According to r²SCAN, La2Ti2O5Se2 (space group C2/m) has a mean on site force constant (La) of 186 N/m, a mean on site force constant (Ti) of 317 N/m, a mean on site force constant (O) of 164 N/m and a mean on site force constant (Se) of 113 N/m.